Calculated properties

formula & space group & system & method & mean density of states in a window of roughly ±0.2 eV centred on EF [states/eV per atom] \\
\hline
Sc4HfAl2 & R-3m & (0001) surface, 7.3 Å film & HSE06 & 1.063 \\